Computed values

La4Sn2Sb (I-42d)
functional: r2SCAN meta-GGA
main component V_zz of the EFG tensor at La: -5.29 ×10²¹ V/m²
EFG asymmetry parameter η at the La site: 0.36
abs(C_Q) for La: 26.4 MHz
maximum lanthanum nuclear quadrupole resonance (NQR) frequency: 5.58 MHz
main component V_zz of the EFG tensor at Sn: 4.78 ×10²¹ V/m²
EFG asymmetry parameter η at the Sn site: 0.31